DFT results

HSE06 on r2SCAN geometries gives a Ga atom (neighbours O at 1.80, 1.85 and 1.90 Å; H at 1.60 Å; nearest metal In at 2.95 Å; 1.6 Å from the defect) at an O vacancy holding one H (charge -1; as H on metal; the missing O was bonded to 2 In and 1 Ga; nearest metals Ga at 2.1 Å, Ga at 2.3 Å, In at 2.6 Å, In at 2.8 Å and In at 3.5 Å) in amorphous-phase InGaZnO4 (remark: such values missed their lab check; a learned potential made the glass; it may ionize in a larger cell; metals trap two of the electrons, and in HSE06 such forms are almost never as stable as charge +1) a quadrupole coupling C_Q of ⁷¹Ga of 22.2 MHz and a field-gradient asymmetry η of 0.89.